DFT results

Within BEEF-vdW on rescaled rev-vdW-DF2 geometries, the CoSi(100) slab with one O atom substituted at the Co site 0.9 Å below its Co/Si-terminated surface (oxygen relaxes away from the ideal site) (remark: the same calculation in rev-vdW-DF2 missed its lab check on pure metals; the clean slab may be magnetic) is found to have an E_f(O_Co) referenced to H₂O(g) − H₂(g) and to FM bulk Co of 0.68 eV.
Within LAK on r2SCAN geometries, an O atom (bonded to 2 In and 1 Ga at 1.87 to 2.07 Å) in amorphous In-Ga-Zn oxide (In:Ga:Zn = 4:2:3) (defect-free, quenched sample 6) (remark: such values missed their lab check; a learned potential made the glass) is found to have a ¹⁷O C_Q of 5.51 MHz.
An iron-for-silicon substitution in beta-SiC (1 × 10^20 defects per cm^3, each with charge -1 and 5 unpaired electrons, no phonon scattering by free carriers) was studied in r2SCAN + T-matrix and Boltzmann transport (remark: this method missed its lab check on dopants that give free carriers; the defect's scattering is probably a little low; leaves out scattering by the defect's spin or reorientation), where its average defect scattering rate of 2 THz phonons from the force-constant difference alone equals 0.057 ns⁻¹, its average defect scattering rate of 3 THz phonons from the force-constant difference alone equals 0.29 ns⁻¹, its average defect scattering rate of 4 THz phonons from the force-constant difference alone equals 1.0 ns⁻¹, its average defect scattering rate of 6 THz phonons from the force-constant difference alone equals 8.0 ns⁻¹, its average defect scattering rate of 8 THz phonons from the force-constant difference alone equals 61 ns⁻¹ and its average defect scattering rate of 12 THz phonons from the force-constant difference alone equals 54 ns⁻¹.
Within r2SCAN+rVV10, orthorhombic Pca2_1 ZrO₂ with Y and Ga on 3.12% and 3.12% of the cation sites and compensating V_O on 1.56% of the O sites (zero stress, single Zr₃₀YGaO₆₃ SQS, homogeneous polarization switching via the tetragonal phase) is found to have a transition-state volume per cation of 33.97 Å^3 and a computed E_gap (at the transition state) of 4.20 eV.
Within r2SCAN+rVV10, a surface O atom (bonded to 3 Al; 3.2 Å below the adsorbate-free surface's top heavy atom) beside reacted H2O (split into OH (on Al) and H (on O)) on bare amorphous Al2O3 (coverage 0.90 per nm²) (remark: one small patch, and a learned potential made the glass; other products may be lower) is found to have a minimum O–Al bond length of 1.80 Å and a maximum O–Al bond length of 1.96 Å.
the gas-phase dissociative ionization e⁻ + (CH2SiH2)3 → C3H11Si3⁺ (SMILES [CH]1[SiH2]C[SiH2]C[SiH2]1) (rearranged) + H + 2 e⁻ (parent molecule: 1,3,5-trisilacyclohexane) was studied in r2SCAN-D4//ωB97X-D3(BJ) (remark: not checked against measurements), where its thermodynamic threshold (T = 0 K) equals 9.95 eV.
Within r2SCAN+rVV10, vacancy-compensated Mg-doped ZrO₂ in the antipolar Pbca structure, 3.12% Mg on cation sites, 1.56% V_O on O sites (polar-phase (111) in-plane lattice, ε_∥ = -2%, this phase in its lowest-energy epitaxial orientation, single quasirandom Zr₃₁MgO₆₃ supercell) (remark: not checked against measurements) is found to have an energy difference from the polar Pca2_1 film, E − E_film(Pca2_1) of -17.9 meV per formula unit.
gaseous TaHCl4 (name: tetrachlorohydridotantalum) was studied in binary-encounter-Bethe (BEB) theory on Hartree-Fock orbitals with an ωB97M-V threshold (remark: not checked against measurements; Hartree-Fock's electronic state may differ from DFT's), where its peak electron-impact TICS equals 15.8 Å² and its electron energy at the peak of the ionisation cross section equals 72 eV.
Within scalar-relativistic Hartree-Fock, an isolated system of one neutral zirconium atom and one neutral tin atom (spin treatment: unrestricted, state: lowest found) (remark: unlike r2SCAN's) is found to have a net number of unpaired electrons at 0.4 Å of 4, a net number of unpaired electrons at 0.45 Å of 4 and a net number of unpaired electrons at 2.2 Å of 4.
Within r2SCAN, an In atom (neighbours O at 2.12, 2.16, 2.19, 2.24, 2.25 and 2.27 Å; nearest metal Ga at 3.29 Å; 4.89 Å from the defect) at an O vacancy (charge +1; the missing O was bonded to 2 In and 2 Ga; nearest metals Ga at 1.8 Å, Ga at 2.2 Å, In at 2.5 Å, In at 2.6 Å and In at 3.6 Å) in non-crystalline In-Ga oxide of metal composition In:Ga = 3:1 (remark: not checked against measurements; a learned potential made the glass; it may ionize in a larger cell; this method's Ga and In couplings were 30 to 70% too small in two measured radicals; the isotropic part lacks core polarization; this form is never the stable one in HSE06) is found to have an isotropic hyperfine constant A_iso of ¹¹⁵In of 129 MHz, a ¹¹⁵In hyperfine interaction along the principal axis of weakest coupling of 127 MHz, a ¹¹⁵In hyperfine interaction along the principal axis of second-strongest coupling of 127 MHz and a principal hyperfine parameter A_ii of ¹¹⁵In (largest in magnitude) of 134 MHz.
Within ωB97M-V/SMD//B3LYP-D4, the first intermediate in Si–O bond rupture by aqueous NH₂O⁻ attack on a Si(OSiH₃)₃–OH cluster representing SiO₂ (3 further explicit waters, etchant at 1 mol/L, associative path; at this point: adduct) is found to have a WBI of the Si–O bond to the leaving group of 0.69, a partial charge on the central Si from IAO population analysis of 1.84 e and an IAO charge on the leaving O of -0.91 e.
Within rev-vdW-DF2//r2SCAN+rVV10, the etch step (*N)2(*NH)Si(OH) + HCl(g) → (*N)2(*NH)SiCl + H2O(g) (HCl replacing OH) on OH/NH-terminated β-Si₃N₄(0001) (6.0 OH/nm², 6.0 NH/nm²) (A_cell = 1.50 nm²) (remark: not checked against measurements; the surface is metastable, as it has a lower form) is found to have an E_ads = E(surface + reactant) − E(surface) − E(reactant) of -0.34 eV, an energy of the separated products relative to the separated reactants of 0.29 eV, an E(adsorbed products) − E(separated reactants) of -0.12 eV and a desorption energy of the gas-phase product of 0.41 eV.